interstitial hydrogen in the Σ5 (310)[001] symmetrical tilt grain boundary of face-centred cubic Cu, one H atom per 0.20 nm² of boundary, pulled along its normal at 0 K with the lateral lattice held, 40-site bicrystal 3.6 Å across at its narrowest with boundaries 12 Å apart, strain counted from the clean bicrystal's length, tension positive | r²SCAN | normal stress (at 0% strain): -1.4 GPa | normal stress (at 3% strain): 4.1 GPa | normal stress (at 6% strain): 7.8 GPa | normal stress (at 9% strain): 11.5 GPa | normal stress (at 12% strain): 14.4 GPa | normal stress (at 13.5% strain): 15.3 GPa